{"formula": "dissociation of adsorbed Mo((CH3)3CN)2Cl2 into Mo((CH3)3CN)2Cl* plus Cl* on molybdenum ((110) facet) preloaded with 11.4 Si per square nanometre", "case": "surface cell area 1.75 nm²", "xc": "rev-vdW-DF2", "remark": "this method missed its lab check on clean surfaces' barriers; the surface itself rearranges; the clean surface's value is doubtful", "ΔΔE_TS (covered − clean, each vs. gas phase) [eV]": 3.19}
{"formula": "dissociation of adsorbed Ir(CH2CHCH2)3 into adsorbed Ir(CH2CHCH2)2(CH2CHCH) and H on O-precovered Ir(111) (7.4 O atoms per nm²)", "case": "surface cell area 1.61 nm²", "xc": "optB88-vdW//rev-vdW-DF2", "remark": "the same calculation in rev-vdW-DF2 missed its lab check on clean surfaces' barriers; the barrier may be too low, as DFT didn't follow the whole path; the clean surface was searched harder than the layer; it binds differently on the clean surface", "ΔΔE_TS (covered − clean, each vs. gas phase) [eV]": 0.66}